DFT results

| Compound | Case | Method | Remark | Result |
|---|---|---|---|---|
| ruthenium–platinum neutral-atom pair in isolation | state: lowest found, energy reference: free atoms | scalar-relativistic PBE0 | not checked against measurements | interatomic potential at 0.9 Å 413.1 eV; interatomic potential at 1 Å 248.3 eV |
| an isolated pair of neutral Sb and I atoms | lowest electronic state found, relative to the separate atoms | scalar-relativistic PBE0 | not checked against measurements | interatomic potential at 0.8 Å 777.2 eV; interatomic potential at 0.9 Å 495.4 eV; interatomic potential at 1 Å 316.5 eV; interatomic potential at 1.1 Å 205.8 eV; interatomic potential at 1.2 Å 136.9 eV; interatomic potential at 1.3 Å 92.84 eV |
| calcium–selenium neutral-atom pair in isolation | state: lowest found, energy reference: free atoms | scalar-relativistic r²SCAN | not checked against measurements | interatomic potential at 2 Å -1.713 eV; interatomic potential at 2.2 Å -3.299 eV |
| an isolated pair of neutral He and Ba atoms | lowest electronic state found, relative to the separate atoms | scalar-relativistic r²SCAN | not checked against measurements | interatomic potential at 0.35 Å 672.2 eV; interatomic potential at 0.4 Å 488.4 eV; interatomic potential at 0.45 Å 366.6 eV; interatomic potential at 0.5 Å 281.6 eV; interatomic potential at 0.6 Å 172.0 eV; interatomic potential at 0.7 Å 107.9 eV |
| silicon–yttrium neutral-atom pair in isolation | state: lowest found, energy reference: free atoms | scalar-relativistic LDA | not checked against measurements | interatomic potential at 0.5 Å 1094.6 eV; interatomic potential at 0.6 Å 612.8 eV; interatomic potential at 0.7 Å 372.6 eV; interatomic potential at 0.8 Å 243.5 eV; interatomic potential at 0.9 Å 164.4 eV; interatomic potential at 1 Å 110.1 eV |
| an isolated pair of neutral Mo and Os atoms | lowest electronic state found, relative to the separate atoms | scalar-relativistic r²SCAN | not checked against measurements; lacks spin-orbit coupling, which matters here | interatomic potential at 1.8 Å -1.674 eV; interatomic potential at 2 Å -3.230 eV |
| an isolated pair of neutral Ti and V atoms | lowest electronic state found, relative to the separate atoms | scalar-relativistic Hartree-Fock | not checked against measurements | interatomic potential at 0.2 Å 9592.2 eV; interatomic potential at 0.25 Å 5984.1 eV; interatomic potential at 0.3 Å 3881.3 eV; interatomic potential at 0.35 Å 2597.9 eV; interatomic potential at 0.4 Å 1806.9 eV; interatomic potential at 0.45 Å 1305.6 eV |
| technetium–lutetium neutral-atom pair in isolation | state: lowest found, energy reference: free atoms | scalar-relativistic LDA | not checked against measurements | interatomic potential at 0.8 Å 582.2 eV; interatomic potential at 0.9 Å 340.0 eV; interatomic potential at 1 Å 199.8 eV; interatomic potential at 1.1 Å 118.0 eV; interatomic potential at 1.2 Å 69.35 eV; interatomic potential at 1.3 Å 39.75 eV |